Calculated properties

- orthorhombic perovskite cesium lead chloride, ion: Cl, by: vacancy, directions: 3: a learned potential (on structures that it relaxed and DFT didn't) migration barrier for Cl by vacancies in all three directions, by a learned potential 0.28 eV